Computed values

1. orthorhombic Ir$_5$Sc$_6$Mg (Immm): SevenNet-0 (machine-learned potential) formation enthalpy -0.9 eV per atom